Computed values

| Formula | Case | Theory | Q_Bader(Ge), q = +2 [e] | Q_Bader(Ge), q = 0 [e] | Q_Bader(Ge), q = -2 [e] |
|---|---|---|---|---|---|
| orthorhombic PZO | germanium incorporated on the lead sublattice, Wyckoff site 4g, coordinated by 4 O atoms, average bond length 2.50 Å | r2SCAN | 2.37 | 1.30 | 0.45 |